compound  space group  case  method  remark  result
gas-phase reaction SiCl3(CH2CH2CH3) + cyclo[NHSiH2NHSiH2] → SiCl2(CH2CH2CH3)(cyclo[NSiH2NHSiH2]) + HCl  -  second reactant: a molecular model of a silazane ring of two Si; surface modeled: silicon nitride  transition-state theory with Eckart tunneling on ωB97M-V//ωB97X-D3(BJ)  not checked against measurements; a structure keeps a stray imaginary mode; part of the path wasn't followed, so the barrier may be higher  log10 of the high-pressure-limit rate constant (cm³ molecule⁻¹ s⁻¹) at 100 °C -22.7; log10 of the high-pressure-limit rate constant (cm³ molecule⁻¹ s⁻¹) at 200 °C -21.3; log10 of the high-pressure-limit rate constant (cm³ molecule⁻¹ s⁻¹) at 300 °C -20.4; log10 of the high-pressure-limit rate constant (cm³ molecule⁻¹ s⁻¹) at 400 °C -19.7
bare Ru(0001)  -  surface Ru atom (bonded to 9 Ru, and to 2 O of the adsorbate; 0.1 Å above the adsorbate-free surface's top heavy atom; one of 2 alike) beside intact adsorbed RuO4, coverage 0.99 per nm²  r2SCAN on r2SCAN+rVV10 geometries  partly dissociated, with a bond stretched by over 18%; at best metastable, as a reacted form is lower  Q_Bader of Ru (ground state) 0.39 e; Q_Bader of Ru (final state, incl. core-hole charge) 0.07 e
hafnium film strained to the in-plane lattice constant of monolayer WS2  -  -  PBEsol  the same calculation in r2SCAN+rVV10 missed its lab check on wetting  ΔE_f (ML 1) per atom vs. unstrained bulk metal, negative for wetting 1.17 eV; layer-resolved formation energy per atom, ML 2, relative to unstrained bulk metal -0.24 eV; layer-resolved formation energy per atom, ML 3, relative to unstrained bulk metal 0.02 eV; areal energy cost of depositing the first monolayer from the bulk metal (negative if favorable) 2.19 J m⁻²; E_b per atom at 1 ML vs. free atoms (positive = bound) 5.89 eV
TiN(111) with NH adsorbed at 100% of the lattice positions that the next N atoms would occupy  -  surface Ti atom (bonded to 6 N; 3.5 Å below the surface's top heavy atom; one of 12 alike)  r2SCAN+rVV10  an idealized termination  minimum Ti–N bond length 2.11 Å; largest bonded Ti–N distance 2.12 Å
clean Mo(110)  -  reaction GaMe3 → C3H8Ga* + H* (by C-H scission; GaMe3 = trimethylgallium) at a full inhibitor layer of (dimethylamino)trimethylsilane (bound by SiMe3(NMe2) → SiC5H14N* + ½ H2; 2.0 per nm²), 1.54 nm² surface unit cell  rev-vdW-DF2//r2SCAN+rVV10  not checked against measurements; other bonds change too; the inhibitors move aside, over an unknown barrier  reaction energy to the adsorbed products, relative to the separated reactants -1.72 eV
amorphous Al2O3 with 7.2 OH per nm², carrying the product of MoCl5 → MoCl4* + Cl* (with one of the surface's O pulled off it and onto the Mo in the product's settled form, so that the unit has no bond to the surface)  -  reaction MoOCl4* + H2 → MoHCl4(OH)*, 1.11 nm² cell  r2SCAN+rVV10  not checked against measurements; one patch of a glass that a learned potential made; the precursor's own reaction is doubtful; the slab has a lower form  activation energy E_a referenced to the adsorbed state 1.94 eV; E_TS − E(separated reactants) 1.88 eV; annealed-surface reaction energy, separated reactants to adsorbed products 0.98 eV
Ge  Fd-3m  Bi on Ge's site at the coherent twin boundary on (111), charge 0, with its carrier, as in a heavily doped crystal  r2SCAN (VASP)  -  ΔV_rel at a site remote from the fault plane 22.3 Å³
clean Ir(111)  -  Cl atom (in BCl2; bonded to B, and to Ir of the surface) of reacted BCl3 (split into BCl2 (on Ir) and Cl (on Ir)), adsorption density 0.98 nm⁻²  RPBE ΔSCF on r2SCAN+rVV10 geometries  not checked against measurements; other products may be lower  Cl 2p3/2 BE shift (after adding the work function of the surface without adsorbates, reference: Cl attached to B in BCl3 vapor) -2.23 eV
amorphous oxide with a metal composition of In:Ga:Zn = 1:1:2  -  O atom (neighbours Ga at 1.88 Å (which has 4 O), In at 2.09 Å (6 O), In at 2.16 Å (5 O); 2.43 Å from the defect) at interstitial H (charge -1; as H on metal; nearest metals Ga at 1.6 Å, Ga at 2.4 Å, In at 2.4 Å, Zn at 2.5 Å and Zn at 3.2 Å)  HSE06 ΔSCF on r2SCAN geometries  not checked against measurements; a learned potential made the glass; usually not the lowest form at this charge; without the cell's charged background, about 0.2 eV higher per unit of positive charge  O 1s core-level binding energy shift relative to the O average in the defect-free film -0.63 eV
gaseous Mo(EtCp)(CO)(NO)  -  name: carbonyl(ethylcyclopentadienyl)(nitrosyl)molybdenum  ωB97M-V//ωB97X-D3(BJ)  -  singlet-to-triplet electronic energy change 0.23 eV
InGaZnO4 (amorphous, quench rate = 270 K/ps)  -  O atom (bonded to 2 In and 2 Ga; to 1 In and 2 Ga without the defect; 3.32 Å from the defect) at interstitial H (charge -1; as a hydroxyl; nearest metals Ga at 2.6 Å, Zn at 2.6 Å, Ga at 2.7 Å, Zn at 2.7 Å and In at 3.0 Å)  LAK on r2SCAN geometries  such values missed their lab check; a learned potential made the glass; it may ionize in a larger cell; metals trap two of the electrons, and in HSE06 such forms are almost never as stable as charge +1; includes a lasting rearrangement of the glass  ¹⁷O NMR quadrupolar coupling parameter C_Q 2.20 MHz
SrTiO3 (perovskite, 4 f.u. cell, 1 Zr in place of Ti)  -  (001) epitaxial film at a biaxial misfit strain of +3%, P1 phase  PBEsol  not checked against measurements; for one orientation of the dopants  deformation energy vs. the unstressed lattice 81.6 meV per formula unit; mean in-plane stress σ_∥ (tension positive) 5.6 GPa